Calculated properties

Ag6SbO6 (P-31c); r²SCAN; N(E_F): 0.34 per eV per atom